DFT results

compound & symmetry & theory & result \\
\hline
PtIn3Ga3Ge2 & P-62m & DFT-r2SCAN & average Bader volume of Pt 23.3 Å3; average Bader volume of In 20.8 Å3; average Bader volume of Ga 16.4 Å3; average Bader volume of Ge 22.4 Å3 \\
KAlF4 & P4/mmm & DFT-r2SCAN & average Bader volume of K 20.4 Å3; average Bader volume of Al 3.0 Å3; average Bader volume of F 14.4 Å3 \\